Computed values

formula  system  method  remark  log10 of the uptake rate on TiN(100) over that on SiO2 (150 °C)
bare TiN(100) vs. amorphous SiO<sub>2</sub> (4.1 OH nm⁻²)  initial uptake of tricarbonyl(trimethylenemethane)ruthenium after the inhibitor CF3COOH (100 Pa; a full layer wherever it stays), precursor at 10 Pa  transition-state theory on rev-vdW-DF2//r2SCAN+rVV10 (no better than guessing on published processes)  this method missed its lab check on sticking probabilities; first steps on ideal surfaces, not a film's selectivity; one patch of a glass that a learned potential made; the reference surface relaxed to a lower form; the slab has a lower form; this approach missed its lab check on selectivity; uptake on TiN(100) may be too low  -68.8